Computed values

one adsorbed Pt atom on the bare (110) surface of InP by r2SCAN+rVV10 (remark: the adatom is metastable, as it's lower once it enters or rearranges the surface) → d_min(adatom–P) at the lowest-energy adsorption site 2.41 Å, adsorption height at the most stable site, measured from the clean surface's topmost atom 0.05 Å, Bader charge at the most stable site -0.50 e, magnitude of the adatom's Hirshfeld magnetic moment (spin only) at the lowest-energy site 0.00 Bohr magnetons